{"compound": "Cu₁₀ZrSc", "space_group": "Pmmm, orthorhombic", "system": "neutral vacant Cu site (site 4 of 5), 24-atom supercell, elemental reference states", "method": "PBEsol", "energy of formation [eV]": 1.30}
{"compound": "(010)-oriented CuPbF₄ surface", "space_group": "C2/m, monoclinic", "system": "11.5 Å thick", "method": "BEEF-vdW", "remark": "doubtful: the cells may differ in a second way, such as a distortion that only some of them made, so their differences needn't come from the stated change", "ionization potential (IP) [eV]": 7.46}
{"compound": "InZn₆Cu₆", "space_group": "C2/m, monoclinic", "system": "neutral vacant Cu site (site 2 of 2), cell size N_atoms = 26", "method": "r2SCAN", "density of states within about 0.4 eV of the Fermi energy [states/eV per atom]": 0.247}
{"compound": "ScYB₄", "space_group": "P6/mmm, hexagonal", "system": "neutral vacant Y site, cell size N_atoms = 24", "method": "HSE12s", "density of states within about 0.4 eV of the Fermi energy [states/eV per atom]": 0.186}
{"compound": "(110)-oriented Mo₅Nb₄Ta surface", "space_group": "P4/mmm, tetragonal", "system": "9.0 Å thick", "method": "BEEF-vdW", "remark": "doubtful", "density of states within about 0.2 eV of the Fermi energy [states/eV per atom]": 0.931}
{"compound": "(010)-oriented InLa₂Ge surface", "space_group": "Amm2, orthorhombic", "system": "4.6 Å thick", "method": "HSEsol", "theoretical Eg [eV]": 0.00}
{"compound": "(100)-oriented AlTi₂ surface", "space_group": "Pnma, orthorhombic", "system": "10.2 Å thick", "method": "HSEsol", "work function φ [eV]": 3.81}
{"compound": "TiWHf₂C₄", "space_group": "R3m, rhombohedral", "method": "HSE12s", "density of states within about 0.2 eV of the Fermi energy [states/eV per atom]": 0.165}
{"compound": "Ta2CoAl3", "space_group": "R-3m", "system": "W substituting for Ta, 1 in 8", "method": "PBEsol", "substitutional energy [eV]": 0.38}
{"compound": "Pd₂HfTe₆", "space_group": "P3̄m1, trigonal", "system": "I-for-Te substitution (site 2 of 3), site fraction 1/24", "method": "r²SCAN+D3(BJ)", "density of states within about 0.4 eV of the Fermi energy [states/eV per atom]": 0.454}
{"compound": "(110)-oriented GaMg₄Ba₅ surface", "space_group": "P4/mmm, tetragonal", "system": "8.8 Å thick", "method": "r²SCAN+SOC", "work function φ [eV]": 2.55}
{"compound": "Y2Sc3InN6", "space_group": "P2/m", "method": "DD-RSH-CAM", "theoretical largest energy gap near the Fermi level [eV]": 1.741, "theoretical E_LUMO − E_HOMO [eV]": 1.741}
{"compound": "Ta5Se2", "space_group": "I4/mmm", "method": "OFR2", "density of states within about 0.2 eV of the Fermi energy [states/eV per atom]": 0.605}
{"compound": "LaF₂I", "space_group": "R3̄m, rhombohedral", "system": "neutral vacant F site (6-fold site), 32-atom supercell, elemental reference states", "method": "r2SCAN", "remark": "doubtful: it includes the strain energy of another functional's geometry", "energy of formation [eV]": 6.32}
{"compound": "SnMgP", "system": "(101̄1) slab, around 8 Å in thickness, indices relative to the ordered structure's axes, outermost Sn exchanged for Pb", "method": "HSEsol", "theoretical Eg [eV]": 0.00}
{"compound": "Pb2PdCl6", "space_group": "P21/c", "method": "HSE06", "cell volume per atom [Å³ per atom]": 27.7}